First-principles data

## Hg6Cr2O9 (space group P2_12_12_1, #19)
r²SCAN+U results
energy above hull: 9 meV/atom
density: 7.92 g/cm³
formation energy with spin-orbit coupling: -1.022 eV/atom